When CaRh2Sn (Fm-3m) is calculated with PBE, the ρ is 8.45 g/cm3, the formation energy ΔEcp relative to the most competing phases is -22 meV per atom, the cohesive energy is 4.66 eV/atom and the density of states at the Fermi level is 0.38 per eV per atom.